DFT results

AgMn2InTe4 (I-42m) / PBEsol+U / magnetic moment 0.00 μB per atom
YMn2O6 (P-31m) / PBEsol+SOC / magnetic moment 0.56 μB per atom
NiO2F2 (P-1), constrained to the PdO2F2 lattice / LDA+U / magnetic moment 0.00 μB per atom
Mn2Co3Al (Cmmm), biaxially strained by +1.5% in the (100) plane / HSE06 / magnetic moment 2.10 μB per atom
anti-ThCr2Si2-type Gd2BiO2 / BEEF-vdW / magnetic moment 2.79 μB per atom
Ir4Co (R-3m) / r2SCAN / magnetic moment 0.42 μB per atom
PbCr2O6 (P-31m) / HSE06 / magnetic moment 0.22 μB per atom
MoCo2NiAl2 (I4mm) / PBEsol / magnetic moment 0.07 μB per atom
Ba2LaRuO6 (P-1), biaxially strained by +0.5% in the (100) plane / r2SCAN (remark: not the ground state) / magnetic moment 0.30 μB per atom
MgCoO2 (P4/mmm) / LDA+SOC (remark: not the ground state) / magnetic moment 0.54 μB per atom
MnZrF6 (Fm-3m), on the lattice of MnTiF6 / MGGAC / magnetic moment 0.63 μB per atom
Co2Si (Fm-3m), biaxially strained by +2% in the (001) plane / WC / magnetic moment 0.16 μB per atom